crystal  space group  functional  electron band mass [m0]
SiH2Br6  C2/c  r²SCAN+rVV10  0.99
Ca2CrWO6  P-1  r²SCAN+U  0.93
AuCrGeS3  Cmcm  DFT-r2SCAN  1.10
Co5(TeO3)4Cl2  C2/c  r²SCAN+U+rVV10  14.00
C13H18N2O3Sn  P-1  r²SCAN+rVV10  3.90
TlZnInS3  P21/m  r²SCAN+rVV10  0.49
(H3O)SbF6  I213  r²SCAN+rVV10  0.81
Tl3La3NpS8  R-3m  r²SCAN+rVV10  5.30